First-principles data

Calculations on CaSn₂Se₃ [Immm, orthorhombic] (+2.25% shear strain between [001] and [010]) with r²SCAN (remark: doubtful: the cell may not be fully relaxed) yield an energy difference ΔE with respect to the unstrained lattice of 0.783 meV/atom and a τ_shear of 0.425 GPa.

With optB88-vdW, we obtain for ordered PbS₀.₆Se₀.₄ [R3̄m, rhombohedral] (-4.5% uniaxial strain along [0001], other dimensions held) an energy difference ΔE with respect to the unstrained lattice of 14.04 meV/atom and a tension-positive uniaxial stress of -3.478 GPa.

Calculations on YSc₂InN₄ [P4/mmm, tetragonal] (+2% biaxial strain in the (001) plane, other dimensions held) with r²SCAN yield an energy difference ΔE with respect to the unstrained lattice of 12.89 meV/atom and a mean in-plane normal stress in the tension-positive convention of 8.056 GPa.

Calculations on rutile GeO2 [P42/mnm] (-2% uniaxial strain along [001]) with SG4 yield an energy difference ΔE with respect to the unstrained lattice of 5.210 meV/atom and a tension-positive uniaxial stress of -8.882 GPa.

Calculations on GaAl3SbAs3 [R3m] (-2.4% uniaxial strain along [1-100]) with SCAN+rVV10 yield an energy difference ΔE with respect to the unstrained lattice of 4.508 meV/atom and a tension-positive uniaxial stress of -2.741 GPa.

Calculations on KAg₃ZrSe₄ [P4̄3m, cubic] (+0.8% uniaxial strain along [110]) with DFT-LDA yield an energy difference ΔE with respect to the unstrained lattice of -0.021 meV/atom and a tension-positive uniaxial stress of -0.032 GPa.

With r²SCAN, we obtain for Y6WO12 [R-3] (-1.2% uniaxial strain along [0001]) an energy difference ΔE with respect to the unstrained lattice of 1.395 meV/atom and a tension-positive uniaxial stress of -2.787 GPa.

Calculations on Ta3N5 [Cmcm] (+0.75% biaxial strain in the (010) plane) with r²SCAN yield an energy difference ΔE with respect to the unstrained lattice of 2.022 meV/atom and a mean in-plane normal stress in the tension-positive convention of 3.350 GPa.

With GGA-PBEsol, we obtain for Mg3ZnO4 [C2/m] (+0.75% biaxial strain in the (100) plane) an energy difference ΔE with respect to the unstrained lattice of 1.097 meV/atom and a mean in-plane normal stress in the tension-positive convention of 2.771 GPa.

Calculations on Ti₄PAsBiSb [P2/m, monoclinic] (-3% biaxial strain in the (001) plane) with MACE-MPA-0 (machine-learned potential) yield an energy difference ΔE with respect to the unstrained lattice of 14.42 meV/atom and a mean in-plane normal stress in the tension-positive convention of -4.160 GPa.

With AM05, we obtain for BaCa₄Cd [P4/mmm, tetragonal] (-1.5% biaxial strain in the (001) plane) (remark: doubtful) an energy difference ΔE with respect to the unstrained lattice of 1.815 meV/atom.

With GGA-PBEsol, we obtain for MgLa₂SnO₆ [R3̄, rhombohedral] (+2.4% uniaxial strain along [0001], other dimensions held) an energy difference ΔE with respect to the unstrained lattice of 5.068 meV/atom and a tension-positive uniaxial stress of 5.146 GPa.

With DFT-LDA, we obtain for K2Ca2BiAs [P4mm] (+1.5% biaxial strain in the (001) plane) an energy difference ΔE with respect to the unstrained lattice of 1.576 meV/atom and a mean in-plane normal stress in the tension-positive convention of 0.478 GPa.

With PBEsol+D3, we obtain for Ag₂ZnSiS₄ [Pmn2₁, orthorhombic] (+2% biaxial strain in the (001) plane, other dimensions held) an energy difference ΔE with respect to the unstrained lattice of 8.155 meV/atom and a mean in-plane normal stress in the tension-positive convention of 3.192 GPa.

With PET-OMat-S+D3(BJ) (machine-learned potential), we obtain for ordered Sc₀.₇₅In₀.₂₅N [Pmmm, orthorhombic] (+2.4% biaxial strain in the (010) plane, other dimensions held) an energy difference ΔE with respect to the unstrained lattice of 18.32 meV/atom and a mean in-plane normal stress in the tension-positive convention of 9.807 GPa.

Calculations on wolframite-type ScTaO₄ [P2/c, monoclinic] (-1% uniaxial strain along [010]) with r2SCAN+SOC yield an energy difference ΔE with respect to the unstrained lattice of 0.644 meV/atom and a tension-positive uniaxial stress of -1.773 GPa.

With r2SCAN+D3(BJ), we obtain for 1T-HfS2 [P-3m1] (+1.5% shear strain between [1-100] and [11-20]) an energy difference ΔE with respect to the unstrained lattice of 0.976 meV/atom and a τ_shear of 0.933 GPa.

With GGA-PBEsol, we obtain for galena (PbS) [Fm3̄m, cubic] (+2% biaxial strain in the (111) plane, other dimensions held) an energy difference ΔE with respect to the unstrained lattice of 8.214 meV/atom and a mean in-plane normal stress in the tension-positive convention of 2.456 GPa.

With SG4, we obtain for β-PtO2 [Pnnm] (-1.5% uniaxial strain along [001]) an energy difference ΔE with respect to the unstrained lattice of 2.749 meV/atom and a tension-positive uniaxial stress of -5.274 GPa.

With r2SCAN+rVV10+SOC, we obtain for Sn3Pt2S8Se2 [P3m1] (-0.5% uniaxial strain along [11-20]) an energy difference ΔE with respect to the unstrained lattice of 0.232 meV/atom and a tension-positive uniaxial stress of -0.683 GPa.

Calculations on elpasolite Cs₂AgBiCl₆ (-2.4% biaxial strain in the (001) plane, other dimensions held) with r²SCAN yield an energy difference ΔE with respect to the unstrained lattice of 8.385 meV/atom and a mean in-plane normal stress in the tension-positive convention of -1.929 GPa.

Calculations on RbCdYBr5Cl [P1] (+2% uniaxial strain along [001], other dimensions held) with GGA-PBEsol yield an energy difference ΔE with respect to the unstrained lattice of 0.472 meV/atom and a tension-positive uniaxial stress of 0.207 GPa.

Calculations on CdSnAsSb [R3m, rhombohedral] (+4.5% uniaxial strain along [0001], other dimensions held) with PET-OMat-S (machine-learned potential) yield an energy difference ΔE with respect to the unstrained lattice of 10.70 meV/atom and a tension-positive uniaxial stress of 2.087 GPa.

Calculations on zinc-blende AlP [F4̄3m, cubic] (+1.5% shear strain between [110] and [001]) with TM yield an energy difference ΔE with respect to the unstrained lattice of 0.874 meV/atom and a τ_shear of 0.924 GPa.